Calculated properties

RPBE//r2SCAN+rVV10 predicts that F-covered NiAl(110) at a coverage of 17.3 F atoms/nm², starting from the clean surface (0.92 nm² cell) (remark: a rebuilt layer, which a real surface needn't reach; r2SCAN+rVV10 missed its lab check on level shifts) has a change in work function from the unmodified surface of 0.84 eV.